First-principles data

| Compound | Case | Method | Remark | Result |
|---|---|---|---|---|
| Ru (0001), bare | reaction RuO4 → RuO4* (between the inhibitors) at a full inhibitor layer of CF3COOH (bound by CF3COOH → C2O2F3* + ½ H2; 6.3 per nm²), 1.57 nm² cell, gas at 10 Pa | transition-state theory on optB88-vdW//r2SCAN+rVV10 | not checked against measurements; from a constrained structure, not a true saddle; the inhibitors move aside, over an unknown barrier; the top may be a constrained point on the way into the layer; with estimated vibrations | log10 of the net rate per site in s⁻¹, ignoring competing reactions (150 °C) -32.7; log10 of the net rate per site in s⁻¹, ignoring competing reactions (250 °C) -26.3; log10 of the net rate per site in s⁻¹, ignoring competing reactions (350 °C) -22.0 |
| amorphous SiO2 with 4.1 OH per nm² | reaction O-H* + RuCp2 → O-Ru(C5H5)* + CpH (RuCp2 = bis(cyclopentadienyl)ruthenium) at a full inhibitor layer of bis(dimethylamino)dimethylsilane (bound by SiMe2(NMe2)2 + H* → SiC4H12N* + C2H7N; 2.1 per nm²), less one molecule per cell,, 1.45 nm² cell, gas at 10 Pa | transition-state theory on rev-vdW-DF2//r2SCAN+rVV10 | not checked against measurements; one patch of a glass that a learned potential made; the reference layer relaxed to a lower form; the slab has a lower form; with estimated vibrations | log10 of the net rate per site in s⁻¹, ignoring competing reactions (150 °C) -21.6; log10 of the net rate per site in s⁻¹, ignoring competing reactions (250 °C) -17.6; log10 of the net rate per site in s⁻¹, ignoring competing reactions (350 °C) -14.9 |
| amorphous HfO₂ with 6.7 OH/nm² | reaction O-H* + HfCp(OMe)3 → O-Hf(C5H5)(OMe)2* + MeOH (HfCp(OMe)3 = (cyclopentadienyl)trimethoxohafnium) at a full inhibitor layer of bis(dimethylamino)dimethylsilane (bound by SiMe2(NMe2)2 + H* → SiC4H12N* + C2H7N; 1.7 per nm²), less one molecule per cell,, 1.19 nm² cell, gas at 10 Pa | transition-state theory on rev-vdW-DF2//r2SCAN+rVV10 | not checked against measurements; one patch of a glass that a learned potential made; with estimated vibrations | log10 of the net rate per site in s⁻¹, ignoring competing reactions (150 °C) 4.1; log10 of the net rate per site in s⁻¹, ignoring competing reactions (250 °C) 3.3; log10 of the net rate per site in s⁻¹, ignoring competing reactions (350 °C) 1.7 |
| Mo (110), bare | reaction Hf(OiPr)4 → C12H27HfO4* + H* (by C-H scission; Hf(OiPr)4 = tetraisopropoxohafnium), 1.54 nm² cell, gas at 10 Pa | transition-state theory on rev-vdW-DF2//r2SCAN+rVV10 | this method missed its lab check on sticking probabilities; with estimated vibrations | log10 of the net rate per site in s⁻¹, ignoring competing reactions (150 °C) 4.1; log10 of the net rate per site in s⁻¹, ignoring competing reactions (250 °C) 4.1; log10 of the net rate per site in s⁻¹, ignoring competing reactions (350 °C) 4.0; log10 of the net rate per site in s⁻¹, ignoring competing reactions (450 °C) 4.0 |
| a-Si₃N₄ with 4.3 NH₂/nm² and 4.3 NH/nm² | reaction N-H* + MoO2Cl2 → N-MoO2Cl* + HCl at a full inhibitor layer of benzoic acid (bound by PhCOOH + NH2* → C7H5O2* + NH3; 4.3 per nm²), less one molecule per cell,, 1.16 nm² cell, gas at 10 Pa | transition-state theory on HSE06-D3(BJ)//r2SCAN+rVV10 | not checked against measurements; an unconfirmed saddle; its edge-sharing tetrahedra may be unusually reactive; one patch of a glass that a learned potential made; the slab has a lower form; with estimated vibrations | log10 of the net rate per site in s⁻¹, ignoring competing reactions (250 °C) -3.6; log10 of the net rate per site in s⁻¹, ignoring competing reactions (400 °C) -2.9; log10 of the net rate per site in s⁻¹, ignoring competing reactions (550 °C) -2.5 |
| W (110), bare | reaction [C2H3O2]* + HfCp(NMe2)3 → NMe2* + [C2H3O2]Hf(C5H5)(NMe2)2* (HfCp(NMe2)3 = (cyclopentadienyl)tris(dimethylamido)hafnium) at a full inhibitor layer of acetic acid (bound by AcOH → C2H3O2* + ½ H2; 7.4 per nm²), 1.48 nm² cell, gas at 10 Pa | transition-state theory on optB88-vdW//r2SCAN+rVV10 | not checked against measurements; from a constrained structure, not a true saddle; the final products' energy is unknown; with estimated vibrations | log10 of the net rate per site in s⁻¹, ignoring competing reactions (150 °C) -95.5; log10 of the net rate per site in s⁻¹, ignoring competing reactions (250 °C) -78.6; log10 of the net rate per site in s⁻¹, ignoring competing reactions (350 °C) -67.1 |
| bare Cu(111) | reaction AlMe2(OiPr) → AlMe(OiPr)* + Me* (AlMe2(OiPr) = isopropoxodimethylaluminium) at a full inhibitor layer of butanethiol (bound by BuSH → C4H9S* + ½ H2; 6.1 per nm²), less one molecule per cell,, 1.48 nm² cell, gas at 10 Pa | transition-state theory on r2SCAN+rVV10 | not checked against measurements; the product can fall back, so it assumes a further step that takes 1 s; with estimated vibrations | log10 of the net rate per site in s⁻¹, ignoring competing reactions (150 °C) -10.7; log10 of the net rate per site in s⁻¹, ignoring competing reactions (250 °C) -11.5; log10 of the net rate per site in s⁻¹, ignoring competing reactions (350 °C) -12.0 |
| clean TiN(100) | reaction [CH3O]* + Ru(EtCp)2 → EtCp* + [CH3O]Ru(EtCp) (Ru(EtCp)2 = bis(ethylcyclopentadienyl)ruthenium) at a full inhibitor layer of trimethoxy(phenyl)silane (bound by SiPh(OMe)3 → SiC8H11O2* + CH3O*; 1.1 per nm²), 1.78 nm² cell, gas at 10 Pa | transition-state theory on r2SCAN+rVV10 | not checked against measurements; no saddle was found; the products lie above the transition state; with estimated vibrations | log10 of the net rate per site in s⁻¹, ignoring competing reactions (150 °C) -40.5; log10 of the net rate per site in s⁻¹, ignoring competing reactions (250 °C) -32.1; log10 of the net rate per site in s⁻¹, ignoring competing reactions (350 °C) -26.5 |
| amorphous Al2O3 with 7.2 OH per nm² | reaction C4H11O3Si* + H* → Si(nBu)(OH)3 at a full inhibitor layer of butyltrihydroxysilane (bound by Si(nBu)(OH)3 + OH* → SiC4H11O3* + H2O; 3.6 per nm²), 1.11 nm² cell | transition-state theory on HSE06-D3(BJ)//r2SCAN+rVV10 | r2SCAN+rVV10 missed its lab check on layers' densities and losses; one patch of a glass that a learned potential made; the slab has a lower form; with estimated vibrations | log10 of the net rate per site in s⁻¹, ignoring competing reactions (150 °C) -11.4; log10 of the net rate per site in s⁻¹, ignoring competing reactions (250 °C) -5.5; log10 of the net rate per site in s⁻¹, ignoring competing reactions (350 °C) -1.6; log10 of the net rate per site in s⁻¹, ignoring competing reactions (450 °C) 1.3 |
| amorphous Ta2O5 with 4.7 OH per nm² | reaction O-[C5H13O2Si]* + MoO2Cl2 → O-MoOCl2(O[C5H13O2Si])* at a full inhibitor layer of trimethoxy(propyl)silane (bound by Si(nPr)(OMe)3 + H* → SiC5H13O2* + CH4O; 1.6 per nm²), 1.27 nm² cell, gas at 10 Pa | transition-state theory on optB88-vdW//r2SCAN+rVV10 | not checked against measurements; one patch of a glass that a learned potential made; the product can fall back, so it assumes a further step that takes 1 s; the slab has a lower form; with estimated vibrations | log10 of the net rate per site in s⁻¹, ignoring competing reactions (250 °C) -6.8; log10 of the net rate per site in s⁻¹, ignoring competing reactions (400 °C) -8.4; log10 of the net rate per site in s⁻¹, ignoring competing reactions (550 °C) -9.4 |